DFT results

compound; symmetry; case; functional; remark; result; measured
WSi2 (tungsten disilicide); I4/mmm, No. 139; (102) surface, outer planes as cut: W/Si/Si/W at depths of 0.0/0.4/0.8/1.2 Å, axes: 3.2 × 3.2 × 7.9 Å; optB88-vdW//rev-vdW-DF2; not checked against measurements; workfunction 4.4 eV; WSi2 (I4/mmm): work function 4.62 eV
Cu (copper); Fm-3m, No. 225; cleavage fracture on a (111) plane decorated with Mo_Cu substitutional defects, 4.52 Mo per nm² or 1 per 4 primitive cells of the plane, neutral cell, cut between atomic planes 2.06 Å apart, with Mo on the relaxed surface after cleaving; DFT-r2SCAN; -; workfunction (of the face with Mo) 4.6 eV; -